Compound  Space group  Case  Functional  N(E) within ~0.4 eV of E$_{F}$ [states/eV per atom]
ordered Sn$_{0.75}$Si$_{0.75}$Ge$_{0.5}$C  P3m1  -4.5% [1$\bar{1}$00] uniaxial strain, lateral dimensions fixed  LDA  0.153